Within Boltzmann equation in r²SCAN+U, BaCu2O2 (I41/amd) is found to have a relative contribution of phonon coherences to the lattice thermal conductivity at 300 K (BTE, r2SCAN+U) of 10.89 %, a κ_lat anisotropy ratio (max/min) at 300 K from BTE calculations using r2SCAN with a Hubbard U correction of 1.30, a r2SCAN+U BTE phonon thermal conductivity κ_ph in the direction of poorest heat conduction at 300 K of 2.23 W/(m·K), a mean phonon Γ/ω at 300 K (r2SCAN+U BTE) of 4.30 % and a mean phonon thermal conductivity κ_ph at 300 K calculated using r2SCAN with a Hubbard U correction of 2.70 W/(m·K). Ba2Co(SeO3)3 (P-1) was studied in Boltzmann equation in r²SCAN+U, where its relative contribution of phonon coherences to the lattice thermal conductivity at 300 K (BTE, r2SCAN+U) equals 29.87 % and its mode-averaged phonon linewidth normalized by frequency at 300 K in r2SCAN with a Hubbard U correction equals 5.0 %. Within Boltzmann equation in r²SCAN+U, NaCrGe2O6 (C2/c) is found to have a relative contribution of phonon coherences to the lattice thermal conductivity at 300 K (BTE, r2SCAN+U) of 12.16 % and a mean phonon Γ/ω at 300 K (r2SCAN+U BTE) of 2.33 %. Within Boltzmann equation in r²SCAN+U, CaV2(PO4)2F2 (C2) is found to have a relative contribution of phonon coherences to the lattice thermal conductivity at 300 K (BTE, r2SCAN+U) of 34.83 % and a mean phonon Γ/ω at 300 K (r2SCAN+U BTE) of 7.03 %. Within Boltzmann equation in r²SCAN+U, scheelite SrWO4 is found to have a relative contribution of phonon coherences to the lattice thermal conductivity at 300 K (BTE, r2SCAN+U) of 8.26 %, a κ_lat anisotropy ratio (max/min) at 300 K from BTE calculations using r2SCAN with a Hubbard U correction of 1.05, a r2SCAN+U BTE phonon thermal conductivity κ_ph in the direction of poorest heat conduction at 300 K of 3.00 W/(m·K), a mean phonon Γ/ω at 300 K (r2SCAN+U BTE) of 2.25 % and an average lattice thermal conductivity at 300 K from the Boltzmann transport equation with r2SCAN+U of 3.09 W/(m·K). Experimentally, it has a thermal conductivity of 3 W/(m K) (single crystal, 298 K). Within Boltzmann equation in r²SCAN+U, Mg6NiO8 (Fm-3m) is found to have a relative contribution of phonon coherences to the lattice thermal conductivity at 300 K (BTE, r2SCAN+U) of 3.62 %, a κ_lat anisotropy ratio (max/min) at 300 K from BTE calculations using r2SCAN with a Hubbard U correction of 1.00, a r2SCAN+U BTE phonon thermal conductivity κ_ph in the direction of poorest heat conduction at 300 K of 20.51 W/(m·K), a mean phonon Γ/ω at 300 K (r2SCAN+U BTE) of 0.71 % and a mean phonon thermal conductivity κ_ph at 300 K calculated using r2SCAN with a Hubbard U correction of 20.5 W/(m·K). Cu2NiO4 (C2/c) was studied in Boltzmann equation in r²SCAN+U, where its relative contribution of phonon coherences to the lattice thermal conductivity at 300 K (BTE, r2SCAN+U) equals 6.00 % and its mode-averaged phonon linewidth normalized by frequency at 300 K in r2SCAN with a Hubbard U correction equals 2.2 %. Ca3Cu2(AsO4)4 (P1) was studied in Boltzmann equation in r²SCAN+U, where its relative contribution of phonon coherences to the lattice thermal conductivity at 300 K (BTE, r2SCAN+U) equals 17.84 %, its κ_lat anisotropy ratio (max/min) at 300 K from BTE calculations using r2SCAN with a Hubbard U correction equals 1.63, its r2SCAN+U BTE phonon thermal conductivity κ_ph in the direction of poorest heat conduction at 300 K equals 1.50 W/(m·K), its mean phonon Γ/ω at 300 K (r2SCAN+U BTE) equals 2.49 % and its average lattice thermal conductivity at 300 K from the Boltzmann transport equation with r2SCAN+U equals 1.90 W/(m·K). Within Boltzmann equation in r²SCAN+U+rVV10, ZrSiO3 (R-3) is found to have a relative contribution of phonon coherences to the lattice thermal conductivity at 300 K (BTE, r2SCAN+U) of 3.73 %, a r2SCAN+U BTE phonon thermal conductivity κ_ph in the direction of poorest heat conduction at 300 K of 8.62 W/(m·K), a κ_lat anisotropy ratio (max/min) at 300 K from BTE calculations using r2SCAN with a Hubbard U correction of 1.00, a mean phonon Γ/ω at 300 K (r2SCAN+U BTE) of 1.59 % and an average lattice thermal conductivity at 300 K from the Boltzmann transport equation with r2SCAN+U of 8.62 W/(m·K). Within Boltzmann equation in r²SCAN+U, perovskite GdCrO3 is found to have a relative contribution of phonon coherences to the lattice thermal conductivity at 300 K (BTE, r2SCAN+U) of 3.59 % and a mean phonon Γ/ω at 300 K (r2SCAN+U BTE) of 1.44 %. Within Boltzmann equation in r²SCAN+U, wolframite-type NiWO4 is found to have a relative contribution of phonon coherences to the lattice thermal conductivity at 300 K (BTE, r2SCAN+U) of 3.20 % and a mean phonon Γ/ω at 300 K (r2SCAN+U BTE) of 1.59 %. K2Cu3Ge5O14 (P-1) was studied in Boltzmann equation in r²SCAN+U+rVV10, where its relative contribution of phonon coherences to the lattice thermal conductivity at 300 K (BTE, r2SCAN+U) equals 19.55 % and its vdW-corrected r2SCAN+U average fractional phonon linewidth at 300 K equals 3.01 %. La3Mo2O10 (P1) was studied in Boltzmann equation in r²SCAN+U, where its relative contribution of phonon coherences to the lattice thermal conductivity at 300 K (BTE, r2SCAN+U) equals 16.84 % and its mean phonon Γ/ω at 300 K (r2SCAN+U BTE) equals 2.97 %. CrP2O7 (P21) was studied in Boltzmann equation in r²SCAN+U, where its relative contribution of phonon coherences to the lattice thermal conductivity at 300 K (BTE, r2SCAN+U) equals 8.72 % and its mean phonon Γ/ω at 300 K (r2SCAN+U BTE) equals 1.60 %. Within Boltzmann equation in r²SCAN+U, GaCr(BO3)2 (R-3) is found to have a relative contribution of phonon coherences to the lattice thermal conductivity at 300 K (BTE, r2SCAN+U) of 1.24 % and a mean phonon Γ/ω at 300 K (r2SCAN+U BTE) of 0.79 %. Within Boltzmann equation in r²SCAN+U, WMo2O6 (P42/mnm) is found to have a relative contribution of phonon coherences to the lattice thermal conductivity at 300 K (BTE, r2SCAN+U) of 1.43 % and a mode-averaged phonon linewidth normalized by frequency at 300 K in r2SCAN with a Hubbard U correction of 0.8 %.